Calculated properties

| formula | symmetry | case | method | remark | result |
|---|---|---|---|---|---|
| B1 N1 | F-43m, #216 | V(B)-Si(B) complex, charge +1, spin 3/2, about Cs symmetry, nucleus: Si with 4 N at 1.65 to 1.71 Å, part of the defect, 4.03 Å from the atom with the most spin | DD-PBE0 on HSE06 geometries | the isotropic part lacks core polarization | isotropic ²⁹Si hyperfine coupling a 3.65 MHz; axial ²⁹Si hyperfine coupling b (A∥ = a + 2b) -0.35 MHz |
| B2 Zr1 | P6/mmm, #191 | In(Zr) | DFT (r2SCAN) | - | Bader charge of In 1.11 e; magnetic moment of In 0 μB; relaxation volume 1.5 Å³; shortest In-B distance 2.58 Å; shortest In-Zr distance 3.15 Å |
| Ge(110), with one H on each top Ge atom, after adsorbing 0.7 O per nm² | - | 1.36 nm² cell | HSE06//r2SCAN+rVV10 | r2SCAN+rVV10 missed its lab check on level shifts | shift of the vacuum level from the unmodified surface (against the potential deep in the slab) 0.17 eV |
| β-Ga2O3 | C2/m, #12 | V(O)-Sn(Ga) complex, on the Ga site with 4 O neighbours at a mean 1.84 Å and the O site with 3 Ga neighbours at a mean 1.91 Å, net spin 1 μB at charge +2 and 0 μB at charge +1, in a metastable form at charge +2 | DD-r2SCAN | one charge is never the lowest (negative U); the pair isn't bound at some charges; such values missed their lab check | relaxation energy (charge +2, from the geometry of charge +1) 1.03 eV; Huang Rhys factor (charge +2, from the geometry of charge +1) 35; effective phonon energy (charge +2, along the +2/+1 configuration coordinate) 23 meV; relaxation energy (charge +1, from the geometry of charge +2) 1.12 eV; Huang Rhys factor (charge +1, from the geometry of charge +2) 36; effective phonon energy (charge +1, along the +2/+1 configuration coordinate) 25 meV |
| otherwise bare InSb(110) | - | reaction PH3(g) + Cl* → PH2* + HCl(g) (exchange with a surface group; the molecule's H atom bonds to the surface group's Cl atom, and the rest of the molecule stays on the surface) at a surface In atom, a neighbouring Sb bears H, 1.80 nm² cell | r2SCAN+rVV10 | the saddle may be that of another motion | Bader charge of the reacting Cl atom at the transition state -0.37 e; Bader charge of the reacting P atom at the transition state 0.67 e; Bader charge of the reacting H atom at the transition state 0.34 e |
| Cl-doped wurtzite CdS (P6₃mc) with 6.25% of the S sites replaced by Cl (1.2×10²¹ cm⁻³) | - | periodic array of neutral dopants, at the undoped r2SCAN+rVV10 lattice, no spin-orbit coupling | TASK on r2SCAN geometries | not checked against measurements | dopant scattering potential for electrons (rms matrix element times cell volume, between states 0.47 Å⁻¹ apart and 0.85 eV from the band edge) 80 eV Å³ |
| zinc-blende GaAs | - | V(As)-Be(Ga) complex, net spin 1 μB at charge +1 and 0 μB at charge 0, in a metastable form at charge +1 and 0 | hybrid DFT (HSE06) | one charge is never the lowest (negative U); such energies were too low in their lab check | vertical emission energy if radiative (electron capture at charge +1) 0.50 eV; vertical photoionization energy (hole release from charge +1) 0.85 eV |
| polar orthorhombic (Pca21) ZrO2 with Ba on 6.25% of the cation sites and compensating vacancies on 3.12% of the O sites | - | clamped to the polar phase's (001) plane at -2% biaxial strain, in its own lowest orientation, one quasi-random Zr30Ba2O62 cell | r2SCAN+rVV10 | not checked against measurements | energy relative to the polar Pca21 film -21.9 meV per formula unit |
| an extra Ni atom in amorphous MgSiO3 | - | charge 0, mean over cells | DFT (r2SCAN) | not checked against measurements; a learned potential made the glass | barrier to migrate 10 Å from its lowest site 1.63 eV |
| reaction Cu(hfac)2(g) + 16 O3(g) + 5 H2(g) → Cu(s) + 10 CO2(g) + 16 O2(g) + 12 HF(g) | - | hfac: hexafluoroacetylacetonate | ωB97M-V with measured sublimation enthalpies | this method missed its lab check | reaction enthalpy at 298 K -70.87 eV |
| thermal ALD of ZrSi2 on Si-terminated ZrSi2(021) (axes c < a < b) from Zr(CH3O)(MeCp)2(CH3), then SiH3Cl | - | doses: 10 Pa for 2 s then 100 Pa for 10 s, with 5 s purges | a mean-field microkinetic model on rev-vdW-DF2 (worse than guessing on published processes) | this model missed its lab check; the model has no sink for the precursor's carbon, so any that stays limits growth; no growth of ZrSi2, with solid SiC favoured; that may be false, as this functional puts deposition too far uphill | net Si growth per cycle (400 °C) 0.00 atoms/nm²; net Zr growth per cycle (400 °C) 0.00 atoms/nm² |
| 2H-MoS2 | P63/mmc | F on S's site next to O on S's site, 2H polytype, at the measured lattice, charge -1, atom: O with 3 Mo at 1.99 to 2.06 Å and 1 F at 2.55 Å, part of the defect | DFT (r2SCAN) | - | Bader charge of O (ground state) -1.07 e |
| the first transition state in the aqueous oxidation of the Si-H bond of Si(OH)3-H by peracetic acid with HF | - | 3 further explicit waters, etchant at 1 mol/L, its parts already together, multistep oxidation; at this point: Si-O forms and 2 H transfers | ωB97M-V/SMD//B3LYP-D4 | - | Si-H Wiberg bond order (bond to the leaving group) 0.83; intrinsic atomic orbital charge on the central Si 1.65 e; intrinsic atomic orbital charge on the leaving H -0.23 e; Si-O Wiberg bond order (forming bond) 0.26 |
| amorphous phase of Ta3N5 | - | reaction Ta-N + H2S → Ta-SH + H-N of one molecule with one Ta-N bond, at one 2.01 Å bond picked for a low transition state and as typical, with the attacked Ta bonded to 5 N, and the leaving N to 3 Ta at angles of 101° and 141° to the bond | r2SCAN+rVV10 | a learned potential made the glass; the molecule falls apart with no barrier; the attacked bond doesn't fully break | theoretical gap of the cell at Γ (in the product) 1.70 eV |
| amorphous In-Ga-Zn-O (In:Ga:Zn = 1:3:2) | - | O atom (bonded to 1 In and 2 Ga; 3.64 Å from the defect) at interstitial H (charge +1; as a hydroxyl; nearest metals Ga at 2.3 Å, Ga at 2.4 Å, Zn at 2.5 Å, Zn at 2.9 Å and Ga at 3.1 Å) | LAK on r2SCAN geometries | such values missed their lab check; a learned potential made the glass; includes a lasting rearrangement of the glass | quadrupole coupling C_Q of ¹⁷O 2.73 MHz |
| encounter complex of HfCl4 and HN(CH3)2 in the gas-phase protolysis yielding Hf(N(CH3)2)Cl3 and HCl | - | singlet | ωB97X-D3(BJ) | - | H-Cl distance (bond that the reaction forms) 3.05 Å; H-Cl Mayer bond order (bond that the reaction forms) 0.00 |
| monoclinic P21/c HfO2 with 6.25% cation-site Tb doping and 1.56% of O sites vacant for charge compensation | - | stress-free, one quasi-random Hf30Tb2O63 cell | r2SCAN+rVV10 | not checked against measurements | Hill bulk modulus 197 GPa; Hill shear modulus 97 GPa |
| Ca:HfO2, tetragonal P42/nmc, 3.12% cation-site substitution with 1.56% compensating and 1.56% additional uncompensated O-site vacancies | - | stress-free, one quasi-random Hf31CaO62 cell | r2SCAN+rVV10 | this method missed its lab check; the tetragonal cell is distorted, and is tetragonal only on average | mean static permittivity (at fixed strain) 32.3; lowest principal static permittivity (at fixed strain) 21.4; middle principal static permittivity (at fixed strain) 35.9; highest principal static permittivity (at fixed strain) 39.7 |
| N1 V1 | P-6m2, #187 | dissolved Ni, rich limits set by the pure elements or spontaneous vacancies, ignoring other compounds | RPBE on r2SCAN geometries | the same calculation in r2SCAN missed its lab check | equilibrium activation energy of diffusion by V vacancies, from its most stable site (V-rich) 5.79 eV; equilibrium activation energy of diffusion by V vacancies, from its most stable site (N-rich) 3.85 eV |
| hydroxylated (001) face of monoclinic-phase HfO2 with bridge-bonded OH at an areal density of 7.6 nm⁻² | - | band of the O-H stretch of hydrogen-bonded OH bonded to two Hf (the 3rd highest in wavenumber of 3 such; one mode per cell) at the reacting site before the step O-H* + (O)2HfCl2* → (O)3HfCl* + HCl (earlier: HfCl4 binds at O-H and loses Cl as HCl, then the grafted group loses Cl as HCl to another O-H; one surface proton had also moved), 1.1 nm² cell | DFT (PBEsol) | such values missed their lab check in r2SCAN+rVV10 | harmonic wavenumber 2588 cm-1 |
| alpha-quartz GeO2 | P3121, #152 | Y(Ge), charge +1, spin 1, about C1 symmetry, nucleus: O with 1 Ge at 1.71 Å and 1 Y at 2.07 Å, 2.78 Å from the atom with the most spin | hybrid DFT (HSE06) | a lower, rearranged state exists; the ground state is unsure | isotropic ¹⁷O hyperfine coupling a -9.37 MHz; axial ¹⁷O hyperfine coupling b (A∥ = a + 2b) -3.12 MHz; quadrupole coupling eQVzz/h of ¹⁷O -5.80 MHz; field-gradient asymmetry η 0.23; net spin on the atom (in its Voronoi cell) 0.035 electrons; net s spin on the atom (in its PAW sphere) 0.002 electrons |
| In2O3 (amorphous) | - | O atom (bonded to 3 In; 3.54 Å from the defect) at interstitial H (charge +1; as a hydroxyl; nearest metals In at 2.7 Å, In at 2.7 Å, In at 2.7 Å, In at 3.2 Å and In at 3.8 Å) | LAK on r2SCAN geometries | such values missed their lab check; a learned potential made the glass; the structure isn't a minimum in HSE06 | quadrupole coupling C_Q of ¹⁷O 5.31 MHz |
| AlN(10-10), with one NH2 on each top Al and one H on each top N | - | band of the bend of NH bonded to Al and Hf (mixed with the Al-N stretch of NH2 bonded to Al; the lower in wavenumber of 2 such; one mode per cell) at the reacting site after the step N-H* + HfCl4 → N-HfCl3* + HCl, 0.9 nm² cell | DFT (PBEsol) | the product may have lower forms | harmonic wavenumber 806 cm-1 |
| amorphous Al3O3N | - | one Ne atom, at one cell's lowest site, centred 2.22 Å from the nearest atom of the undisturbed glass, closest contact Ne to O 2.39 Å | rev-vdW-DF2 on r2SCAN+rVV10 geometries | not checked against measurements; a learned potential made the glass | solution energy (from the free gas, negative if bound) 0.80 eV |